Calculated properties

Formula	Case	Functional	Remark	Minimum Zr–O bond length [Å]	max. Zr-O bond distance [Å]	Interatomic distance of the Zr-Cl bond (substrate to adsorbate) [Å]
bare monoclinic ZrO2(001)	surface Zr atom (bonded to 6 O, and to Cl of the adsorbate; 1.1 Å below the adsorbate-free surface's top heavy atom) beside reacted SiMe3Cl (split into C3H9Si (on O) and Cl (on Zr)), coverage 0.93 per nm²	r2SCAN+rVV10	the surface is metastable, as it has a lower form; other products may be lower	2.00	2.55	2.90